Computed values

compound, symmetry, case, functional, remark, result
monoclinic hafnium zirconate, Pc, "C incorporated on the O sublattice, polar orthorhombic phase, Hf and Zr in alternate (001) planes, charge +2, at a 4-fold site of O, C1 symmetry, local vibrational mode: the 2nd highest of 2, an asymmetric O-C-Zr stretch", r²SCAN, -, fraction of the mode's kinetic energy localized on the defect's C atom 0.76; squared amplitude of the normalised mass-weighted eigenvector on one O atom at a distance of 1.50 Å from the defect C 0.15
"CO2 adsorbed on TiN(111), with a full layer of O in the places of the next N", -, "coverage 1.08 per nm², intact", r2SCAN+rVV10, an idealized termination, "Q_Bader(adsorbate), net -0.01 e; work function change upon adsorption -0.01 eV"
gas-phase dissociative electron attachment e⁻ + SnCl2(NEt2) → SnCl2⁻ + NEt2, -, -, PBE0-D3(BJ)//ωB97X-D3(BJ), not checked against measurements, minimum energy thermochemically required for the reaction at 0 K -0.55 eV
tetragonal hafnium orthosilicate, I4_1/amd, "Hf vacancy, defect charge -1, electron spin 1/2, point symmetry ~C1", r2SCAN on HSE06 geometries, this charge is never the stable one, total spin population on the Hf atoms -0.01 electrons; total spin population on the O atoms 1.02 electrons; total spin population on the Si atoms -0.01 electrons